| Crystal | Symmetry | Method | Remark | Magnetization M [μB per atom] |
|---|---|---|---|---|
| U4Rh7Sb6 | Im-3m | PBE | - | 0.60 |
| ScZnRbF₆ | Pmma | r2SCAN | - | 0.00 |
| half-Heusler SnAlLi | - | PBE | - | 0.00 |
| NaY2InTe4 | C2/m | HSEsol | - | 0.00 |
| Be₃SbF₉ | R3 | r²SCAN+rVV10 | - | 0.00 |
| MnCs₂I₆ | Fm-3m | PBE | - | 0.00 |
| Cu₄LaP₃ | P4/nmm | r2SCAN | - | 0.00 |
| TiThPb₂O₆ | P4mm | r²SCANh | - | 0.00 |
| orthorhombic CdKF₃ | - | r2SCAN | - | 0.00 |
| MgGa2S4 | I-4 | vdW-DF3-opt2 | - | 0.00 |
| Fe₂Sr₂O₅ | Pnma | r²SCAN+U | - | 0.00 |
| Mn₂CsNS | I4mm | r²SCAN+rVV10 | - | 0.00 |
| Ga₄Co | Im-3m | r2SCAN | - | 0.21 |
| SmNaO₂ | I4₁/amd | r2SCAN | 4f moments left out | 0.00 |
| MnBeO₂ | Pna2₁ | r²SCAN+U | - | 0.00 |
| ZnLi₄O₃ | Cm | r²SCANh | - | 0.00 |